DFT results

| crystal | symmetry | functional | result |
|---|---|---|---|
| Dy₂Mn₃Si₅ | P4/mnc | r2SCAN | states at the Fermi level per eV per atom of its element (Dy 5d) 0.38; states at the Fermi level per eV per atom of its element (Mn 3d) 0.71; states at the Fermi level per eV per atom of its element (Si 3p) 0.14 |
| AgAuHf₂ | P4mm | r2SCAN | states at the Fermi level per eV per atom of its element (Hf 5d) 0.58; states at the Fermi level per eV per atom of its element (Ag 4d) 0.026; states at the Fermi level per eV per atom of its element (Au 5d) 0.042 |
| Mg3CuAg4 | I4/mmm | r2SCAN | states at the Fermi level per eV per atom of its element (Cu 3d) 0.077; states at the Fermi level per eV per atom of its element (Ag 4d) 0.030 |
| Nb14WAu | Cmmm | r2SCAN | states at the Fermi level per eV per atom of its element (Nb 4d) 0.84; states at the Fermi level per eV per atom of its element (W 5d) 0.43; states at the Fermi level per eV per atom of its element (Au 5d) 0.17 |
| Zr4CoPd | P4/mcc | r2SCAN | states at the Fermi level per eV per atom of its element (Zr 4d) 1.13; states at the Fermi level per eV per atom of its element (Co 3d) 0.80; states at the Fermi level per eV per atom of its element (Pd 4d) 0.13 |
| TiO (titanium monoxide) | P1 | r2SCAN+U | states at the Fermi level per eV per atom of its element (Ti 3d) 0.068; states at the Fermi level per eV per atom of its element (O 2p) 0.007 |
| La5Se5S | C2/m | r2SCAN+rVV10 | states at the Fermi level per eV per atom of its element (La 5d) 0.62; states at the Fermi level per eV per atom of its element (La 4f) 0.11; states at the Fermi level per eV per atom of its element (Se 4p) 0.047; states at the Fermi level per eV per atom of its element (S 3p) 0.034 |
| Rh₉SnTi₂ | P4/mmm | r2SCAN | states at the Fermi level per eV per atom of its element (Ti 3d) 0.62; states at the Fermi level per eV per atom of its element (Rh 4d) 0.70; states at the Fermi level per eV per atom of its element (Sn 5s) 0.085; states at the Fermi level per eV per atom of its element (Sn 5p) 0.22 |